SevenNet-l3i5 (machine-learned potential) gives tin incorporated on the bismuth sublattice (Sn$_{Bi}$) (site 2 of 3) in Bi$_3$SbTe$_6$ (space group P2$_1$/m) (1 in 12) a substitution energy E$_{sub}$ of -0.03 eV. MS2 predicts that mercury incorporated on the indium sublattice (Hg$_{In}$) in Nb$_3$In (space group Pm$\bar{3}$n) (1 in 8) (remark: doubtful: it includes the strain energy of another functional's geometry) has a substitution energy E$_{sub}$ of 0.32 eV. MACE-MPA-0 (machine-learned potential) predicts that an Al-on-Zn substitution in Hf2PdZnGe2 (space group Pmc2_1) (site fraction 1/4) has a substitution energy E$_{sub}$ of -0.12 eV. PBEsol gives indium incorporated on the mercury sublattice (In$_{Hg}$) in CsCl-type CaHg (space group Pm$\bar{3}$m) (1 in 16) a substitution energy E$_{sub}$ of 0.20 eV. PET-MAD-S 1.6 (machine-learned potential) gives S substituting for B in BaIrRhB2 (space group I-4m2) (1 in 10) a substitution energy E$_{sub}$ of -0.74 eV. WC predicts that hydrogen incorporated on the carbon sublattice (H$_{C}$) (next to 5 Ti and 1 Zr) in TiZrCN (space group P4mm) (1 in 8) (remark: doubtful: it includes the strain energy of another functional's geometry) has a substitution energy E$_{sub}$ of 0.46 eV. vdW-DF-cx predicts that Ge substituting for N (site 2 of 2) in orthorhombic MgSiN2 (space group Pna21) (1 in 16) (remark: doubtful: it includes the strain energy of another functional's geometry) has a substitution energy E$_{sub}$ of 7.00 eV. PBEsol gives Pb substituting for Sc in thortveitite (Sc2Si2O7) (space group C2/m) (1 in 6) a substitution energy E$_{sub}$ of 7.28 eV. PET-MAD-S 1.6 (machine-learned potential) gives copper incorporated on the silver sublattice (Cu$_{Ag}$) in CaAg$_2$In$_5$ (space group Immm) (1 in 6) a substitution energy E$_{sub}$ of 0.07 eV. PBEsol gives platinum incorporated on the tantalum sublattice (Pt$_{Ta}$) in pyrochlore calcium pyrotantalate (1 in 8) a substitution energy E$_{sub}$ of 9.19 eV. PET-OMAD-S (machine-learned potential) predicts that Ge substituting for Bi in Pd5BiSe (space group P4/mmm) (1 in 4) (remark: doubtful: it relaxed to a cell whose proportions differ from the given one's by over 8%) has a substitution energy E$_{sub}$ of -0.33 eV. PBEsol predicts that gold incorporated on the cobalt sublattice (Au$_{Co}$) in hexagonal MnCoGe (1 in 12) has a substitution energy E$_{sub}$ of 1.56 eV. r2SCAN+rVV10 gives hafnium incorporated on the zirconium sublattice (Hf$_{Zr}$) in ZrTi$_2$N$_3$ (space group P$\bar{3}$m1) (1 in 8) a substitution energy E$_{sub}$ of -0.01 eV. r2SCAN+rVV10+SOC predicts that antimony incorporated on the germanium sublattice (Sb$_{Ge}$) in Cr$_3$Ge (space group Pm$\bar{3}$n) (1 in 8) has a substitution energy E$_{sub}$ of 1.52 eV. PBEsol predicts that cadmium incorporated on the silicon sublattice (Cd$_{Si}$) in SiO$_2$ (silica) (space group I$\bar{4}$2d) (1 in 16) has a substitution energy E$_{sub}$ of 10.69 eV. r2SCAN+SOC gives titanium incorporated on the scandium sublattice (Ti$_{Sc}$) in YScCu$_2$Ga$_2$ (space group P$\bar{3}$m1) (1 in 6) (remark: doubtful: it includes the strain energy of another functional's geometry) a substitution energy E$_{sub}$ of 0.63 eV. HSE06 predicts that Se substituting for Te (site 3 of 7) in Cd5Hg2Te7 (space group Cm) (1 in 21) has a substitution energy E$_{sub}$ of -0.19 eV. r2SCAN predicts that Ge substituting for O (5-fold site) in YAlO3 (space group Pnma) (1 in 24) has a substitution energy E$_{sub}$ of 13.09 eV. r2SCAN gives ruthenium incorporated on the tantalum sublattice (Ru$_{Ta}$) in anti-CdI2-type tantalum hemicarbide (1 in 18) a substitution energy E$_{sub}$ of 1.86 eV. HSE06 predicts that silver incorporated on the copper sublattice (Ag$_{Cu}$) in Mg$_5$CuO$_6$ (space group C2/m) (1 in 4) (remark: doubtful: it includes the strain energy of another functional's geometry) has a substitution energy E$_{sub}$ of 2.38 eV. LDA predicts that lead incorporated on the indium sublattice (Pb$_{In}$) in ScIn$_2$Hf$_4$N$_7$ (space group C2/m) (1 in 4) (remark: doubtful: it includes the strain energy of another functional's geometry) has a substitution energy E$_{sub}$ of 1.64 eV. SevenNet-l3i5 (machine-learned potential) gives molybdenum incorporated on the niobium sublattice (Mo$_{Nb}$) (site 1 of 2) in Hf$_2$Nb$_3$C$_5$ (space group C2/m) (1 in 9) a substitution energy E$_{sub}$ of 1.13 eV. MS-PBEl gives gallium incorporated on the indium sublattice (Ga$_{In}$) (site 1 of 2) in Au$_{13}$In$_3$ (space group P$\bar{6}$m2) (1 in 6) (remark: doubtful: it includes the strain energy of another functional's geometry) a substitution energy E$_{sub}$ of 0.24 eV. r2SCAN+SOC predicts that fluorine incorporated on the carbon sublattice (F$_{C}$) in Ti$_4$ZnGeC$_2$ (space group P$\bar{6}$m2) (1 in 8) (remark: doubtful: it includes the strain energy of another functional's geometry) has a substitution energy E$_{sub}$ of -1.14 eV.